r²SCAN gives GeNb3C3Sn in Amm2 a bulk modulus of 131 GPa.

HSE06 predicts that GeSnO4 in Cc (remark: doubtful: it includes the strain energy of another functional's geometry) has an E_form of -1.49 eV atom⁻¹.

GAM predicts that Si3Ge7 in R3m (under biaxial strain of -2% in the (0001) plane) has a volume per atom of 22.4 Å^3/atom.

TM gives WTiCrN3 in P3m1 a near-Fermi-level density of states (DOS, window half-width ≈ 0.2 eV) of 0.428 states/eV per atom.